Calculated properties

| Crystal | Space group | Method | ΔH_f [eV/atom] | expt. |
|---|---|---|---|---|
| trigonal SnBiTe | No. 156 | r2SCAN+rVV10 | -0.17 | - |
| orthorhombic PtSiS | No. 31 | DFT (r2SCAN) | -0.79 | - |
| cubic GeNH | No. 215 | r2SCAN+D4 | -0.03 | - |
| cubic Laves phase Be2Ti | - | DFT (r2SCAN) | -0.25 | - |
| rhombohedral V2Mg3B2O4 | No. 166 | DFT (r2SCAN) | -2.15 | - |
| PbBO2F | P21 | DFT (r2SCAN) | -2.31 | - |
| orthorhombic Cd3Se2Br2 | No. 26 | r2SCAN+D4 | -0.85 | - |
| orthorhombic Ba3GeTe | No. 62 | DFT (r2SCAN) | -1.12 | - |
| rhombohedral ZrGa2MgN4 | No. 160 | DFT (PBEsol) | -0.95 | - |
| monoclinic NaSbSe2 | No. 15 | DFT (r2SCAN) | -0.76 | - |
| benitoite-type ZrBaSi3O9 | - | r2SCAN+rVV10 | -3.33 | - |
| orthorhombic Y(CO3)(OH) | No. 38 | DFT (r2SCAN) | -2.28 | - |
| Cs2TeBr6 | P-3m1 | r2SCAN+rVV10 | -1.23 | - |
| trigonal Zr2Mg2S5 | No. 164 | DFT (r2SCAN) | -1.65 | - |
| trigonal CeCs2F6 | No. 164 | DFT (r2SCAN) | -3.62 | - |
| orthorhombic CuTlSe | No. 62 | hybrid DFT (HSE06) | -0.36 | CuTlSe (P4/nmm): formation enthalpy -81.37 kJ/mol (298 K, EMF) |
| rock-salt LaAs | Fm-3m | hybrid DFT (HSE06) | -1.80 | formation enthalpy -73 kcal/mol (NaCl structure) |
| Rb2ZrAs2 | I-42d | r2SCAN+rVV10 | -0.77 | - |
| tetragonal AlCs2BrF4 | No. 123 | r2SCAN+rVV10 | -3.25 | - |
| monoclinic AlCsSe2 | No. 15 | DFT (r2SCAN) | -1.40 | - |
| hexagonal ScHTe | No. 187 | DFT (r2SCAN) | -1.05 | - |
| monoclinic Cu6MgPr2 | No. 12 | DFT (r2SCAN) | -0.10 | - |
| Mg2Ni | I4/mcm | DFT (r2SCAN) | -0.12 | Mg2Ni (P6222): formation enthalpy -51.9 kJ/mol, or -0.179 eV/atom |
| orthorhombic CrInO3 | No. 62 | r2SCAN+U | -2.12 | - |
| trigonal Bi2YLi3Se2S4 | No. 164 | r2SCAN+D4 | -1.27 | - |
| orthorhombic VLiRb2O4 | No. 36 | DFT (r2SCAN) | -2.44 | - |
| Rb8Ge3S8 | Cm | r2SCAN+rVV10 | -1.09 | - |
| tetragonal ordered PtHg0.5Cd0.5 | No. 123 | DFT (r2SCAN) | -0.22 | - |
| Fr2MgH4 | C2/m | r2SCAN+rVV10 | -0.29 | - |
| InC2N3 | P-1 | optB86b-vdW | 0.28 | - |
| tetragonal IrHf | No. 123 | DFT (r2SCAN) | -0.96 | IrHf (phase not stated): formation enthalpy -196.1 kJ/mol (crystal structure not reported) |
| tetragonal UNa4O5 | No. 87 | DFT (r2SCAN) | -2.53 | formation enthalpy -2456.6 kJ/mol (298.15 K, weighted average, selected value, solution calorimetry) |